First-principles data

B₄N₃As (No. 156), +2.4% biaxial strain in (0001), no Poisson relaxation
functional: PET-MAD-S 1.6 (machine-learned potential)
energy relative to the unstrained cell: 13.35 meV/atom
mean in-plane stress, positive in tension: 11.58 GPa

Hg₂Cd₃Se₅ (No. 119), [100] axis strained by +2%, remaining dimensions unchanged
functional: MACE-MPA-0+D3(BJ) (machine-learned potential)
lowest optical phonon at the zone centre (negative if imaginary): 15.59 cm⁻¹